DFT results

monoclinic Al2AsGa3P4 (Cm) (+3% strain applied along the [001] axis) was studied in GGA-PBEsol, where its volume equals 21.1 Å³ per atom.
Within GGA-PBEsol, PtNi7 (C2/m) is found to have a volume of 11.1 Å³ per atom.